First-principles data

clean (111) facet of Cu, reaction C2H3O2* + H2O → AcOH + OH* at a full inhibitor layer of acetic acid (bound by AcOH → C2H3O2* + ½ H2; 6.7 per nm²), supercell area 1.48 nm², p_gas = 10 Pa by transition-state theory on optB88-vdW//r2SCAN+rVV10 (remark: r2SCAN+rVV10 missed its lab check on layers' densities and losses; includes a rearrangement of the surface; other bonds change too) → log10(net TOF / s⁻¹) at 150 °C, without competing reactions -2.1, log10(net TOF / s⁻¹) at 250 °C, without competing reactions -1.4, log10(net TOF / s⁻¹) at 350 °C, without competing reactions -1.1, log10(net TOF / s⁻¹) at 450 °C, without competing reactions -0.9
clean (0001) facet of Ru, reaction [C4H9S]* + AlCl3 → Cl* + [C4H9S]AlCl2 at a full inhibitor layer of butanethiol (bound by BuSH → C4H9S* + ½ H2; 5.7 per nm²), supercell area 1.57 nm², p_gas = 10 Pa by transition-state theory on optB88-vdW//r2SCAN+rVV10 (remark: not checked against measurements; from a constrained structure, not a true saddle; the separated products may be too high; the top may be a constrained point on the way into the layer; with estimated vibrations) → log10(net TOF / s⁻¹) at 150 °C, without competing reactions -19.9, log10(net TOF / s⁻¹) at 250 °C, without competing reactions -16.0, log10(net TOF / s⁻¹) at 350 °C, without competing reactions -13.3
clean (110) facet of W, reaction Mo(NtBu)2(NMe2)2 → Mo(NtBu)(NMe2)2* + NtBu* (Mo(NtBu)2(NMe2)2 = bis(tert-butylimido)bis(dimethylamido)molybdenum) at a full inhibitor layer of (dimethylamino)trimethylsilane (bound by SiMe3(NMe2) → SiC5H14N* + ½ H2; 2.0 per nm²), supercell area 1.48 nm², p_gas = 10 Pa by transition-state theory on rev-vdW-DF2//r2SCAN+rVV10 (remark: not checked against measurements; from a constrained structure, not a true saddle; its electronic state is in doubt; the final products' energy is unknown; the inhibitors move aside, over an unknown barrier; with estimated vibrations) → log10(net TOF / s⁻¹) at 150 °C, without competing reactions -69.7, log10(net TOF / s⁻¹) at 250 °C, without competing reactions -57.7, log10(net TOF / s⁻¹) at 350 °C, without competing reactions -49.5
a-Ta₂O₅ with an OH site density of 4.7 sites/nm², reaction O-H* + HfCl4 → O-HfCl3* + HCl at a full inhibitor layer of trimethoxy(propyl)silane (bound by Si(nPr)(OMe)3 + H* → SiC5H13O2* + CH4O; 1.6 per nm²), less one molecule per cell,, supercell area 1.27 nm², p_gas = 10 Pa by transition-state theory on r2SCAN+rVV10 (remark: not checked against measurements; one patch of a glass that a learned potential made; the slab has a lower form; with estimated vibrations) → log10(net TOF / s⁻¹) at 150 °C, without competing reactions 4.1, log10(net TOF / s⁻¹) at 250 °C, without competing reactions 4.1, log10(net TOF / s⁻¹) at 350 °C, without competing reactions 4.1
a-SiO₂ with an OH site density of 4.1 sites/nm², reaction [CHO2]* + Mo(CO)6 → [CHO2]Mo(CO)5* + CO at a full inhibitor layer of HCOOH (bound by HCOOH + OH* → CHO2* + H2O; 4.1 per nm²), supercell area 1.45 nm², p_gas = 10 Pa by transition-state theory on ωB97M-V//r2SCAN+rVV10 (remark: not checked against measurements; from a constrained structure, not a true saddle; one patch of a glass that a learned potential made; the slab has a lower form; with estimated vibrations) → log10(net TOF / s⁻¹) at 150 °C, without competing reactions -9.6, log10(net TOF / s⁻¹) at 250 °C, without competing reactions -7.7, log10(net TOF / s⁻¹) at 350 °C, without competing reactions -6.4
a-Al₂O₃ with an OH site density of 7.2 sites/nm², reaction [C4H10O3P]* + Ru(tmm)(CO)3 → [C4H10O3P]Ru(tmm)(CO)2* + CO (Ru(tmm)(CO)3 = tricarbonyl(trimethylenemethane)ruthenium) at a full inhibitor layer of butylphosphonic acid (bound by BuPO3H2 + OH* → PC4H10O3* + H2O; 5.4 per nm²), less one molecule per cell,, supercell area 1.11 nm², p_gas = 10 Pa by transition-state theory on ωB97M-V//r2SCAN+rVV10 (remark: not checked against measurements; one patch of a glass that a learned potential made; the reference layer relaxed to a lower form; the slab has a lower form; with estimated vibrations) → log10(net TOF / s⁻¹) at 150 °C, without competing reactions -12.5, log10(net TOF / s⁻¹) at 250 °C, without competing reactions -10.4, log10(net TOF / s⁻¹) at 350 °C, without competing reactions -9.0
amorphous Si₃N₄ film surface with NH₂ and NH site densities of 4.3 and 4.3 nm⁻², respectively, reaction N-H* + MoOF4 → N-MoOF3* + HF at a full inhibitor layer of acetylacetone (enol) (bound by Hacac + NH2* → C5H7O2* + NH3; 3.4 per nm²), less one molecule per cell,, supercell area 1.16 nm², p_gas = 10 Pa by transition-state theory on r2SCAN+rVV10 (remark: not checked against measurements; its edge-sharing tetrahedra may be unusually reactive; one patch of a glass that a learned potential made; the slab has a lower form; with estimated vibrations) → log10(net TOF / s⁻¹) at 250 °C, without competing reactions -6.0, log10(net TOF / s⁻¹) at 400 °C, without competing reactions -4.8, log10(net TOF / s⁻¹) at 550 °C, without competing reactions -3.9
clean (100) surface of TiN, reaction [C4H9S]* + TiCl4 → Cl* + [C4H9S]TiCl3* at a full inhibitor layer of butanethiol (bound by BuSH → C4H9S* + ½ H2; 5.6 per nm²), supercell area 1.78 nm², p_gas = 10 Pa by transition-state theory on optB88-vdW//r2SCAN+rVV10 (remark: not checked against measurements; a higher saddle may lie on the way; from a constrained structure, not a true saddle; in the adsorbed product the ligand only bridges to the surface; other bonds change too; the product can fall back, so it assumes a further step that takes 1 s; the reference layer relaxed to a lower form; the top may be a constrained point on the way into the layer; with estimated vibrations) → log10(net TOF / s⁻¹) at 150 °C, without competing reactions -29.9, log10(net TOF / s⁻¹) at 250 °C, without competing reactions -26.7, log10(net TOF / s⁻¹) at 350 °C, without competing reactions -24.5